DFT results

We ran r2SCAN+U on Fe$_{3}$Ni$_{2}$F$_{10}$ (space group C2/m) and found that its cell volume per atom is 12.1 Å3/atom.
When NdRhSi (space group I41md) is calculated with DFT-r2SCAN, the mass per unit volume is 7.29 g/cc, the ΔE vs. competing phases is 33 meV per atom and the total density of states (TDOS) at E$_{F}$ is 0.53 per eV per atom.
When Al$_{9}$Mn$_{8}$Si$_{7}$ (space group P4mm) (double counting: fixed, kelvin: 300) is calculated with PBEsol+DMFT at 300 K with a fixed double counting, the magnetic-ion contribution to the states at the poorer edge of the DMFT gap (0 if there is no gap or a wide band sets it) is 0.0 %.
We ran r2SCAN+rVV10 on P$_{3}$BrCl$_{14}$ (space group I4/m) and found that its mass per unit volume is 2.45 g/cc, its ΔE vs. competing phases is -8 meV per atom and its energy of cohesion is 2.49 eV atom⁻¹.